Simulation summary

According to r2SCAN, a neutral Cu-on-In antisite in delafossite CuInO2 (R-3m) (28-atom cell) has a net spin magnetization integrated over the cell of 2 μ_B and a largest single-site spin moment (m_max) of 0.780 μ_B.